We ran r2SCAN on CaCoIn6 (P4/mmm) and found that its minimum Co–In interatomic distance is 2.69 angstrom, its dNN(In–In) is 2.79 angstrom and its minimum Ca–In interatomic distance is 3.43 angstrom. When CoNiZnGe (F-43m, No. 216) is calculated with r2SCAN, the minimum Co–Ge interatomic distance is 2.49 angstrom, the minimum Co–Zn interatomic distance is 2.49 angstrom and the minimum Ni–Zn interatomic distance is 2.49 angstrom.